DFT results

## KMgLaWO6 (space group F-43m)
DFT (PBE) results
formation energy: -2.62 eV per atom

## rock salt germanium carbide (space group Fm3̄m)
PBEsol+D3(BJ) results
formation energy: 1.06 eV per atom

## Ba₂AlTaO₆ (barium aluminum tantalate) (space group Fm3̄m)
RPBE results
formation energy: -2.78 eV per atom

## CaSnHf2O6 (space group Amm2)
DFT (PBE) results
formation energy: -2.97 eV per atom

## MgCu2O4 (space group I41/a)
MACE-MPA-0 (machine-learned potential) results
formation energy: -1.25 eV per atom

## TiSeN₂S (space group I4̄m2)
DFT (PBEsol) results
formation energy: -0.08 eV per atom

## Na₄TiSiF₁₂ (space group R3̄m)
DFT-LDA results
remark: doubtful: it includes the strain energy of another functional's geometry
formation energy: -3.25 eV per atom

## ordered GaTe₀.₅Se₀.₅ (space group P6₃mc)
vdW-DF-C09 results
formation energy: -0.42 eV per atom